DFT (r2SCAN) gives Sr2LaYO8 (Cm) a mean density of states in a window of roughly ±0.4 eV centred on E_F of 0.860 states/eV per atom, a Hill shear modulus of 24.39 GPa, a VRH-averaged elastic modulus E of 66.28 GPa, a highest zone-center phonon frequency of the computed cell of 1040 cm-1, a SrLaO4–SrYO4 mixing energy (C2/m endmembers as reference) of 5.995 meV per atom and a VRH Poisson's ratio of 0.359. DFT (r2SCAN) gives TiTaNb2Co8 (P-4m2) a mean density of states in a window of roughly ±0.4 eV centred on E_F of 1.094 states/eV per atom, a spin polarization P close to the Fermi level of 1.14 % and a maximum atom-resolved spin moment of 1.573 μB. DFT (r2SCAN) gives Sr2Pt6BP (R-3m) a mean density of states in a window of roughly ±0.4 eV centred on E_F of 0.348 states/eV per atom. DFT (r2SCAN) predicts that a phosphorus atom occupying a carbon lattice site (P_C) (site 4 of 4) in Ta5V2C7 (R-3m) (14.3% P substitution) has a mean density of states in a window of roughly ±0.4 eV centred on E_F of 0.422 states/eV per atom.